At the DFT (r2SCAN) level, Ag3La4Mg (Pmmm) shows a spectral width of the indefinite-permittivity range of 0.00 eV and a ⟨ε2^inter⟩ (800–2500 nm) of 31.

At the DFT (r2SCAN) level, In2LaSc2 (P4/mbm) shows a spectral width of the indefinite-permittivity range of 0.00 eV and a ⟨ε2^inter⟩ (800–2500 nm) of 34.

At the DFT (r2SCAN) level, Au3Ba2Ge4Pt (P-4m2) shows a spectral width of the indefinite-permittivity range of 0.00 eV and a ⟨ε2^inter⟩ (800–2500 nm) of 27.

According to DFT (r2SCAN), Rh2SrZn9 (I41/amd) has a spectral width of the indefinite-permittivity range of 0.00 eV and a ⟨ε2^inter⟩ (800–2500 nm) of 53.

According to DFT (r2SCAN), Ag2Ga2Mg4Zn (P-1) has a spectral width of the indefinite-permittivity range of 0.00 eV and a ⟨ε2^inter⟩ (800–2500 nm) of 63.

According to DFT (r2SCAN), Hf3Zr2In2 (C2/m) has a spectral width of the indefinite-permittivity range of 0.00 eV and a ⟨ε2^inter⟩ (800–2500 nm) of 41.

At the DFT (r2SCAN) level, Sr3Au2In9 (Immm) shows a spectral width of the indefinite-permittivity range of 0.00 eV and a ⟨ε2^inter⟩ (800–2500 nm) of 48.

At the DFT (r2SCAN) level, Cu2PtZn6 (P-3m1) shows a spectral width of the indefinite-permittivity range of 0.00 eV and a ⟨ε2^inter⟩ (800–2500 nm) of 37.

According to DFT (r2SCAN), Ca2Ag2Al (C2/m) has a spectral width of the indefinite-permittivity range of 0.00 eV and a ⟨ε2^inter⟩ (800–2500 nm) of 40.

At the r2SCAN+rVV10 level, As2La6Se3Te (C2/m) shows a spectral width of the indefinite-permittivity range of 0.00 eV and a ⟨ε2^inter⟩ (800–2500 nm) of 3.9.

At the DFT (r2SCAN) level, AuCu6Ga2 (Immm) shows a spectral width of the indefinite-permittivity range of 0.00 eV and a ⟨ε2^inter⟩ (800–2500 nm) of 44.

According to DFT (r2SCAN), Cu3SSe (Ama2) has a spectral width of the indefinite-permittivity range of 0.01 eV and a ⟨ε2^inter⟩ (800–2500 nm) of 8.1.

According to DFT (r2SCAN), Nb5Pt4Zn (P4/mmm) has a spectral width of the indefinite-permittivity range of 0.00 eV and a ⟨ε2^inter⟩ (800–2500 nm) of 36.

At the DFT (r2SCAN) level, MoVZr (Imma) shows a spectral width of the indefinite-permittivity range of 0.00 eV and a ⟨ε2^inter⟩ (800–2500 nm) of 48.

According to DFT (r2SCAN), BaGaGeIn2 (Imm2) has a spectral width of the indefinite-permittivity range of 0.00 eV and a ⟨ε2^inter⟩ (800–2500 nm) of 34.

At the DFT (r2SCAN) level, In4RhYb (Pmma) shows a spectral width of the indefinite-permittivity range of 0.00 eV and a ⟨ε2^inter⟩ (800–2500 nm) of 31.

According to DFT (r2SCAN), Ba4Pd3Zn (Pmm2) has a spectral width of the indefinite-permittivity range of 0.00 eV and a ⟨ε2^inter⟩ (800–2500 nm) of 20.

According to DFT (r2SCAN), Ag2GaGeSr (I4mm) has a spectral width of the indefinite-permittivity range of 0.00 eV and a ⟨ε2^inter⟩ (800–2500 nm) of 17.

According to DFT (r2SCAN), CuMg3Rh2Y3 (P-62m) has a spectral width of the indefinite-permittivity range of 0.00 eV and a ⟨ε2^inter⟩ (800–2500 nm) of 44.

At the DFT (r2SCAN) level, Au5Mg6Sn (Immm) shows a spectral width of the indefinite-permittivity range of 0.00 eV and a ⟨ε2^inter⟩ (800–2500 nm) of 66.

According to DFT (r2SCAN), GaMg2Pd4Sn (R-3m) has a spectral width of the indefinite-permittivity range of 0.00 eV and a ⟨ε2^inter⟩ (800–2500 nm) of 28.

According to DFT (r2SCAN), B4Rh6Sr (P6/mmm) has a spectral width of the indefinite-permittivity range of 0.00 eV and a ⟨ε2^inter⟩ (800–2500 nm) of 20.

According to DFT (r2SCAN), Au4Ba2Ge3In (P-4m2) has a spectral width of the indefinite-permittivity range of 0.00 eV and a ⟨ε2^inter⟩ (800–2500 nm) of 29.

According to r2SCAN+rVV10, Ba2Bi3InPd4 (P-4m2) has a spectral width of the indefinite-permittivity range of 0.00 eV and a ⟨ε2^inter⟩ (800–2500 nm) of 31.